First-principles data

formula & symmetry & case & method & remark & highest zone-center phonon frequency [cm-1] & measured \\
\hline
ScCu$_{2}$AlO$_{4}$ & P-3m1, #164 & - & DFT-PBEsol & without LO-TO splitting & 760 & - \\
Au$_{10}$InBi & C2, #5 & - & PET-OMat-S (machine-learned potential) & without LO-TO splitting & 134 & - \\
Pt6GaBi & P4/mmm & - & PET-OMAD-S (machine-learned potential) & without LO-TO splitting & 183 & - \\
Co$_{3}$Ag & P-6m2, #187 & - & EAM (force field) & without LO-TO splitting & 296 & - \\
VZn$_{2}$Al & P4/mmm, #123 & (100)-plane biaxial strain: -2% & DFT-PBE & without LO-TO splitting & 342 & - \\
Au3CuSn4 & P2/m & - & PET-MAD-S 1.6 (machine-learned potential) & without LO-TO splitting & 191 & - \\
Sc8AlInN10 & R-3m & - & PET-OMAD-S (machine-learned potential) & without LO-TO splitting & 659 & - \\
cubic SrHfO$_{3}$ & Pm-3m, #221 & - & AM05 & without LO-TO splitting & 592 & - \\
Ca$_{3}$BaO & Pm-3m, #221 & - & DFT-PBEsol & without LO-TO splitting & 215 & - \\
CdHgS2 & P3m1 & -3.6% biaxial strain in the (10-10) plane, other dimensions held & DFT-PBEsol & without LO-TO splitting & 322 & - \\
HfSi2N4 & I-42d & - & DFT-PBE & without LO-TO splitting & 887 & - \\
KNbO3 & Pm-3m & +2.4% uniaxial strain along [111] & PET-MAD-S 1.6 (machine-learned potential) & without LO-TO splitting & 456 & unstrained KNbO3 (cubic, Pm-3m): highest zone-centre phonon = 826 cm⁻¹ (710 K, LO3 mode, IR reflectance) \\